Calculated properties

Lu–Pt pair (neutral atoms, isolated), lowest-energy state found, zero impact parameter, as a function of c.m. collision energy
functional: scalar-relativistic CCSD(T)
remark: not checked against measurements; lacks spin-orbit coupling, which matters here
distance of closest approach r0 at E = 1 eV: 1.774 angstrom
distance of closest approach r0 at E = 3 eV: 1.724 angstrom
distance of closest approach r0 at E = 10 eV: 1.608 angstrom
distance of closest approach r0 at E = 30 eV: 1.436 angstrom
distance of closest approach r0 at E = 100 eV: 1.204 angstrom